DFT-r2SCAN predicts that monoclinic BiAgF<sub>5</sub> (space group C2/c, monoclinic) has a largest spin moment within a sphere of 0.45 μB.

r²SCAN+U predicts that monoclinic ScCoSr<sub>2</sub>O<sub>5</sub> (space group P2<sub>1</sub>, monoclinic) has a largest spin moment within a sphere of 2.72 μB and a best other order less best altermagnet of -94 meV per magnetic atom.

r²SCAN+U+rVV10 gives monoclinic InMnKI<sub>4</sub> (space group P2<sub>1</sub>/m, monoclinic) a largest spin moment within a sphere of 4.49 μB.

DFT-r2SCAN predicts that Mn6Fe2Co (space group P21/m) has a largest spin moment within a sphere of 3.57 μB.

DFT-r2SCAN gives CuNi2Co3S8 (space group R3m) a largest spin moment within a sphere of 0.36 μB.

DFT-r2SCAN predicts that cubic PtCoHfMg (space group F-43m, cubic) has a largest spin moment within a sphere of 1.55 μB.

r²SCAN+U predicts that orthorhombic FeLi<sub>2</sub>GeO<sub>4</sub> (space group Pmn2<sub>1</sub>, orthorhombic) has a largest spin moment within a sphere of 3.33 μB and a best other order less best altermagnet of -3.6 meV per magnetic atom.

r²SCAN+U predicts that AcCoIrO6 (space group P312) has a largest spin moment within a sphere of 1.08 μB.

DFT-r2SCAN gives orthorhombic AlCrNb (space group Amm2, orthorhombic) a largest spin moment within a sphere of 2.70 μB.

r²SCAN+rVV10 predicts that FeVSe4 (space group P21/m) has a largest spin moment within a sphere of 2.71 μB.

DFT-r2SCAN predicts that CrRuAs (space group Pnma) has a largest spin moment within a sphere of 3.28 μB and a best other order less best altermagnet of -108 meV per magnetic atom.

DFT-r2SCAN predicts that CuCrTiS4 (space group P2/m) has a largest spin moment within a sphere of 2.67 μB.

DFT-r2SCAN gives tetragonal FrF<sub>2</sub> (space group I4/mmm, tetragonal) a largest spin moment within a sphere of 0.47 μB.

r²SCAN+U+rVV10 predicts that CsTlFe2I8 (space group P-3) has a largest spin moment within a sphere of 3.82 μB.

DFT-r2SCAN gives monoclinic NiCo2Se4 (space group C2/m) a largest spin moment within a sphere of 0.93 μB.

r²SCAN+rVV10 predicts that monoclinic GdI<sub>2</sub>Cl (space group C2/m, monoclinic) has a largest spin moment within a sphere of 6.95 μB.

DFT-r2SCAN gives ZrNbO4 (space group Cmmm) a largest spin moment within a sphere of 0.45 μB.

r²SCAN+rVV10 gives Cs2MnSnS4 (space group Fddd) a largest spin moment within a sphere of 4.19 μB.

r²SCAN+U+rVV10 predicts that monoclinic UMnLi<sub>2</sub>Cl<sub>8</sub> (space group P2/m, monoclinic) has a largest spin moment within a sphere of 4.44 μB.

r²SCAN+rVV10 gives HgMn4S8 (space group P-1) a largest spin moment within a sphere of 3.45 μB.

DFT-r2SCAN gives AgCrTiS4 (space group P2/m) a largest spin moment within a sphere of 2.69 μB.

DFT-r2SCAN predicts that monoclinic IrInO<sub>4</sub> (space group P2<sub>1</sub>/c, monoclinic) has a largest spin moment within a sphere of 0.58 μB and a best other order less best altermagnet of -8.6 meV per magnetic atom.

DFT-r2SCAN gives Y3AuZn (space group Cmcm) a largest spin moment within a sphere of 0.25 μB.

r²SCAN+U gives K2CrSnF6 (space group C2/m) a largest spin moment within a sphere of 3.12 μB.